Computed values

With optB88-vdW, we obtain for Ni2PtAg3Bi6 (space group R-3, #148) (+0.5% biaxial strain parallel to (0001)) a density of states within about 0.4 eV of the Fermi energy of 0.410 states/eV per atom.
Calculations on ZrVW (space group Imma, #74) with BEEF-vdW yield a density of states within about 0.4 eV of the Fermi energy of 1.281 states/eV per atom.
Calculations on La4Al3PtGe4 (space group C2, #5) with optB86b-vdW yield a density of states within about 0.4 eV of the Fermi energy of 0.476 states/eV per atom.
With r2SCAN-L, we obtain for Mg4Co3PtSb4 (space group P-43m, #215) a density of states within about 0.4 eV of the Fermi energy of 0.779 states/eV per atom and an excess enthalpy over a mechanical mixture of F-43m MgCoSb and F-43m MgPtSb of -3.835 meV per atom.
Calculations on La3ZnCdSn2 (space group Imm2, #44) with MS2 yield a density of states within about 0.4 eV of the Fermi energy of 0.858 states/eV per atom.
With HSEsol, we obtain for Co3RhSi8 (space group Pm-3m, #221) a density of states within about 0.4 eV of the Fermi energy of 0.241 states/eV per atom.
With HSEsol, we obtain for PbGe5P6 (space group Cm, #8) a density of states within about 0.4 eV of the Fermi energy of 0.049 states/eV per atom.
With rVV10, we obtain for Cd3In3Bi3SeS2 (space group Cm, #8) a density of states within about 0.4 eV of the Fermi energy of 0.115 states/eV per atom.